First-principles data

We ran HSE12s on the (100) face of ordered AgTe0.5S0.5 [Cmc21, No. 36] (6.7 Å thick film) and found that its theoretical bandgap energy is 1.31 eV. We ran OFR2 on titanium-site vanadium in tetragonal TiPbO3 (x_V = 25%) (remark: doubtful: it relaxed to a cell whose proportions differ from the given one's by over 8%) and found that its total spin moment m_s of the cell is 1 μB and its largest on-site spin moment is 0.900 μB. When the (001) surface of Nb3Ru [Cmcm] (6.8 Å film) is calculated with PET-OMAD-S (machine-learned potential), the surface energy σ is 2.45 J/m^2. We ran LAK on a neutral O vacancy (next to 2 Ti) in CaTi2IrO8 [Cmmm] (24-atom cell) and found that its D(E) averaged from about 0.4 eV below to about 0.4 eV above E_F is 0.413 states/eV per atom. We ran r2SCAN+SOC on Ca_Sr (next to 5 Ga and 2 Ge) in Ga3Sr4Ge [Pmm2, No. 25] (1/16 substitution) (remark: doubtful: it includes the strain energy of another functional's geometry) and found that its substitutional energy is -0.02 eV. When the (100) surface of MgIr8 [I4/mmm] (8.2 Å film) is calculated with MVS, the work function is 4.30 eV. When a neutral Hg-on-Zn antisite (site 1 of 2) in Hg3Zn2S5 [Cm] (30-atom cell) is calculated with HSE12s, the theoretical widest DOS gap near the Fermi level E_F is 1.049 eV and the theoretical highest occupied to lowest unoccupied eigenvalue gap is 1.049 eV. When the (10-10) face of InPt2Ba [P63/mmc, No. 194] (12.0 Å thick film) is calculated with MACE-MPA-0 (machine-learned potential), the surface energy σ is 1.02 J/m^2.